First-principles data

β-Si3N4(10-10) with 4.5 NH2 and 4.5 NH per nm², etch step (*N)3Si(NH2) + HF(g) → (*N)3SiF + NH3(g) (HF replacing NH2, with a neighbouring group of the surface as the proton's relay), 1.32 nm² cell by r²SCAN+rVV10 -> change in the cell's outward dipole (after the step, with any gaseous product gone, from the surface before the step) -0.15 e Å
BN (F-43m), Al on B's site by HSE06 -> only stable charge 0.00 e
the reaction cyclo[C(O)CCCHCHCHCHCH]* → CCCHCHCHCHCHCO* on Cu(111) by harmonic transition-state theory on r²SCAN+rVV10//rev-vdW-DF2 (remark: the same calculation in rev-vdW-DF2 missed its lab check on barriers; a lower path, on which other bonds change too, may exist) -> log10 of the forward rate constant in s⁻¹ (200 °C) -2.2, log10 of the forward rate constant in s⁻¹ (300 °C) 0.5, log10 of the forward rate constant in s⁻¹ (400 °C) 2.4, log10 of the backward rate constant in s⁻¹ (300 °C) 0.7
oxygen interstitial (O_i) in amorphous In-Ga oxide with In:Ga = 1:1, at a site where it rests at charge 0 as a peroxide ion, with O bonded to Ga at 1.92 Å, Ga at 2.08 Å, In at 2.56 Å, and O bonded to Ga at 2.07 Å, In at 2.12 Å by HSE06 (remark: a learned potential made the glass; not checked against measurements, and a related check on crystals missed; one site in one model) -> transition level above valence band (0/-2) 2.13 eV
gaseous Ga(iPr)2, name: diisopropylgallium by binary-encounter-Bethe (BEB) theory on Hartree-Fock orbitals with an ωB97M-V threshold (remark: not checked against measurements) -> peak total electron-impact ionization cross section 19.9 Å², electron energy at the peak of the ionization cross section 72 eV
non-crystalline In–Ga–Zn oxide with [In]:[Ga]:[Zn] = 1:3:6, O atom (bonded to 2 Ga and 1 Zn; 2.94 Å from the defect) at an O vacancy holding two H (charge +2; as one H on metal and a hydroxyl; the missing O was bonded to 1 Ga and 3 Zn; nearest metals Ga at 1.8 Å, Zn at 2.1 Å, Zn at 2.3 Å, Zn at 2.8 Å and Zn at 3.3 Å) by r²SCAN (remark: such values missed their lab check; a learned potential made the glass; the structure isn't a minimum in HSE06) -> quadrupole coupling C_Q of ¹⁷O -4.92 MHz, field-gradient asymmetry η 0.79
amorphous InGaZnO4 (cooled at 3 K/ps), O atom (bonded to 1 Ga and 3 Zn at 1.83 to 2.30 Å), defect-free, quenched sample 8 by HSE06 on r²SCAN geometries (remark: such values missed their lab check; a learned potential made the glass) -> quadrupole coupling C_Q of ¹⁷O 3.16 MHz
amorphous Ga-Zn-O with Ga:Zn = 1:1, O atom (bonded to 2 Ga and 1 Zn; 2.66 Å from the defect) at interstitial H (charge +1; as a hydroxyl; nearest metals Ga at 2.3 Å, Zn at 2.3 Å, Ga at 2.4 Å, Ga at 2.6 Å and Zn at 2.8 Å) by r²SCAN (remark: not checked against measurements; a learned potential made the glass; without the cell's charged background, about 0.2 eV higher per unit of positive charge; with the core hole its sign may differ) -> initial-state O 1s binding-energy shift (relative to its element's mean in the defect-free film) -0.26 eV, initial-state O 1s binding-energy shift (relative to the same atom without the defect) 0.13 eV
gas-phase dissociative ionization e⁻ + ZnCl2(SMe2) → ZnCl2 + Me2S⁺ + 2 e⁻ by r²SCAN-D4//ωB97X-D3(BJ) (remark: not checked against measurements) -> thermochemical threshold energy at 0 K 9.22 eV
gas-phase dissociative electron attachment e⁻ + APTES → CH3CH2OSi(CH2CH2)(OCH2CH3)2 + CH2NH2⁻, parent molecule: (3-aminopropyl)triethoxysilane by ωB97M-V//ωB97X-D3(BJ) (remark: not checked against measurements) -> thermochemical threshold energy at 0 K 3.93 eV
amorphous HfO2 surface at a coverage of 6.7 OH per nm², surface Hf atom (bonded to 6 O, and to F of the adsorbate; 3.1 Å below the adsorbate-free surface's top heavy atom) beside intact adsorbed SiF4, coverage 0.84 per nm² by r²SCAN ΔSCF on r²SCAN+rVV10 geometries (remark: its lab check passed, but had no case like this; one small patch, and a learned potential made the glass; its calibration, in a metal, may not carry over; less sure for a transition metal in a compound) -> core-level Hf 4f7/2 binding energy (from the vacuum level of the adsorbate-free surface, calibrated to one measured line) 21.25 eV
reaction 3 Mo(CO)6(g) + 2 SiH2I2(g) → Mo3Si(s) + SiI4(g) + 18 CO(g) + 2 H2(g) by ωB97M(2) with measured sublimation enthalpies and rev-vdW-DF2's formation energy of the solid (remark: the same calculation in ωB97M-V missed its lab check) -> reaction enthalpy at 298 K 7.73 eV
diffusion of the Ni self-interstitial along the coincidence interface of Si-terminated NiSi2(111) with Ta-terminated WC-type TaN(0001), matched at 7:12 surface cells, rotated by 10.9°, TaN strained by -1% and -1% by PBEsol (remark: the same calculation in r2SCAN missed its lab check; an idealized interface; a path might leave an antisite behind) -> migration barrier (along [-101]) 1.46 eV, migration barrier (along [1-21]) 1.46 eV, migration barrier in the easiest direction minus the bulk's -0.13 eV, migration barrier in the easiest direction minus the bulk's, plus the segregation energy -1.85 eV
the intermediate in the aqueous oxidation of the Si-Si bond of Si(SiH3)(NH2)(OH)-SiH3 (a cluster model of silicon with nitrogen) by peracetic acid, 3 further explicit waters, etchant at 1 mol/L, multistep oxidation; at this point: adduct by B3LYP-D4/C-PCM -> Si-Si distance (bond to the leaving group) 2.364 Å
aqueous Si-Si bond oxidation reaction SiH(OH)2-SiH3 + H2O2 (cluster model of silicon), 3 further explicit waters, etchant at 1 mol/L, multistep oxidation by DLPNO-CCSD(T)/CBS//B3LYP-D4 plus ωB97M-V/SMD solvation (remark: this method missed its lab check; the change with temperature is unreliable) -> log10 of the Eyring rate per bond in s⁻¹ (80 °C, 1 mol/L of etchant) -2.9
the aqueous oxidation of the Si-Ge bond of Si(GeH3)2F-GeH3 (a cluster model of SiGe) by HO2⁻, 3 further explicit waters, etchant at 1 mol/L, multistep oxidation by r²SCAN-D4/SMD//B3LYP-D4 (remark: this method missed its lab check) -> Gibbs energy of the reactant complex relative to the separated reactants (25 °C) 20.7 kJ/mol, Gibbs energy of the intermediate relative to the separated reactants (adduct, 25 °C) -26.4 kJ/mol, Gibbs energy of the second transition state relative to the separated reactants (Ge-O forms, Si-Ge breaks, O-O breaks and H transfer, 25 °C) -33.6 kJ/mol, Gibbs energy of the product complex relative to the separated reactants (25 °C) -447.4 kJ/mol
Si vacancy near the interface of HfO2/SiO2 on Si0.75Ge0.25(001) strained to Si, 7.3 Å into the Si0.75Ge0.25 from interface 1, the upper (001) face of Si0.75Ge0.25 against SiO2, at a site bonded to 2 Ge + 2 Si by HSE06 (remark: one site in one model; a charge may be bound only by the small cell) -> net spin moment (charge state -4) 0.00 μB, shortest distance across the vacancy, Si-Ge (charge state -4) 2.78 Å
N dangling bond (backed by two Si) near the interface of Si3N4 on the polar faces of Al0.25Ga0.75N, 2.7 Å into the amorphous Si3N4 from interface 1, the metal face, (0001), of Al0.25Ga0.75N against Si3N4, total charge 0, reaction: N• + H2 → N-H + H by HISS (remark: one path at one site in one model; the dangling bond's spin starts on another atom; the released atom ends up bonded, not free; not checked against measurements) -> energy of the initial state relative to the neutral dangling bond alone and H2 in the gas 0.95 eV, energy of the final state relative to the neutral dangling bond alone and H2 in the gas -0.83 eV, reaction energy from separated reactants to separated products -0.38 eV
Pca2_1 Hf0.5Zr0.5O2 (111) slab in vacuum (6 cation layers), polar axis c, Hf and Zr in alternate planes, bare by r²SCAN+rVV10 (remark: not checked against measurements) -> mean bond length of O bound to 2 cations (at the polarization's negative face) 1.99 Å, mean Bader charge of O bound to 2 cations (at the polarization's negative face) -1.25 e, mean bond length of O bound to 3 cations (at the polarization's negative face) 2.14 Å, mean Bader charge of O bound to 3 cations (at the polarization's negative face) -1.34 e, mean bond length of O bound to 4 cations (at the polarization's negative face) 2.20 Å, mean Bader charge of O bound to 4 cations (at the polarization's negative face) -1.33 e
Ti_Hf in the Ti3AlC(001)–m-HfO2(001)–Ti3AlC(001) capacitor stack, 3.0 Å from the electrode's outer plane at interface 1, at a site bonded to 6 O, 7.5×10¹³ per cm² by LAK (remark: one site in one model; not checked against measurements) -> formation energy at the electrode's Fermi level (against hcp Ti and hcp Hf) 0.73 eV
alpha-niobium hemicarbide (Pnma), r2SCAN structure, axes b < c < a by HSE06 -> ballistic conductance per area (across the (111) plane) 0.188 ×10¹⁵ S/m²
breakup of the free Y(OH)3⁻ ion into separated Y(OH)2 and OH⁻ fragments by ωB97M-V//ωB97X-D3(BJ) (remark: not checked against measurements; a structure keeps a stray imaginary mode) -> dissociation energy at 0 K 3.86 eV
gaseous HfEt(NMe2)2, name: bis(dimethylamido)(ethyl)hafnium by B2GP-PLYP-D3(BJ)//ωB97X-D3(BJ) (remark: not checked against measurements; more diffuse functions might bind the anion more) -> adiabatic electron affinity 0.30 eV, anion vertical detachment energy 0.31 eV
a shorted capacitor of polar (Pca21) Hf0.5Zr0.5O2 (001) between Ta-ended TaN(111) electrodes, 6 cation planes thick, ordered alloy, rock-salt TaN strained to fit the film, abrupt single-domain model, polarization counted from cubic fluorite by r²SCAN+rVV10 (remark: the same calculation in HSE06 missed its lab check; the film is so thin that its interfaces distort its middle; an electrode reconstructed) -> electron barrier (interface that the polarization points away from) 1.06 eV, electron barrier (interface that the polarization points toward) 1.65 eV, hole barrier (interface that the polarization points away from) 3.60 eV, hole barrier (interface that the polarization points toward) 3.01 eV
CH3NH2(ads) on CoAl(110) with Al/Co termination by rev-vdW-DF2 (remark: this method missed its lab check on binding energies) -> harmonic free energy of adsorption at 10 Pa (200 °C) 0.17 eV, harmonic free energy of adsorption at 10 Pa (300 °C) 0.42 eV, harmonic free energy of adsorption at 10 Pa (400 °C) 0.67 eV
YRh2 (Fd-3m), r2SCAN structure by PBEsol + Boltzmann transport with a constant mean free path (remark: the same calculation in r2SCAN missed its lab check) -> apparent carrier density from the size of the mean Hall coefficient at 295 K 2.37 ×10²² cm⁻³, Hall mobility at 295 K per nm of mean free path 1.58 cm²/(V s)
[Ti(H2O)6]³⁺(aq), octahedral, doublet by ωB97M-V/SMD//B3LYP-D4 with no outer waters -> intrinsic atomic orbital charge on Ti 1.53 e, mean intrinsic atomic orbital charge per water ligand 0.25 e, intrinsic atomic orbital charge on the most positive H 0.458 e, spin population on Ti 0.99
SiF2I2* on the Si-terminated RhSi(011) surface (MnP structure type, axes b < a < c) by r²SCAN+rVV10//rev-vdW-DF2 (remark: the same calculation in rev-vdW-DF2 missed its lab check) -> adsorption energy (negative if bound) -0.73 eV, formation energy (against HF(g), SiH4(g), HI(g) and H2(g)) -4.72 eV
an extra Pd atom in amorphous Ta36Si14N50, relaxed from the largest voids, mean over sites by RPBE on r²SCAN geometries (remark: not checked against measurements; a learned potential made the glass; the glass settled further at some sites) -> solution energy (against bulk Pd) 0.56 eV
the gas-phase dissociation RhMe(CO)3 → RhMe(CO)2 + CO by r²SCAN-D4//ωB97X-D3(BJ) (remark: not checked against measurements) -> bond dissociation energy at 0 K 1.60 eV
heavily doped Ge (Fd-3m) with Bi substituting for 0.781% of the host atoms (3.4×10²⁰ cm⁻³), periodic array of neutral dopants, at the undoped r2SCAN lattice, no spin-orbit coupling, conduction band edge taken at L by LAK on r²SCAN geometries (remark: not checked against measurements; the sampled k-points may miss some valleys) -> Fermi level above the conduction band edge 0.255 eV
the gas-phase dissociation RuH4 → RuH3 + H by ωB97M-V//ωB97X-D3(BJ) (remark: not checked against measurements) -> bond dissociation energy at 0 K 2.86 eV